Task: estimate the PET-MAD-S 1.6 (machine-learned potential) result for the (0001) surface plane of rhombohedral Nb$_3$W$_4$ (R-3m, rhombohedral) (12.9 Å thick layer).
Answer: γ$_{surf}$ 3.18 J m-2

Task: estimate the DFT-LDA result for the (001) surface of TiVSi4 (C2/m) (14.2 Å film) (remark: doubtful: it includes the strain energy of another functional's geometry).
Answer: γ$_{surf}$ 1.67 J m-2